First-principles data

DFT (PBEsol) run on ZnCdMg2SO3 (Pm) finished: avg. distance from O to its 4 NNs = 2.068 Å, avg. distance from S to its 4 NNs = 2.354 Å
DFT (r2SCAN) run on ZrHfN2O (Cm) finished: avg. distance from O to its 4 NNs = 2.288 Å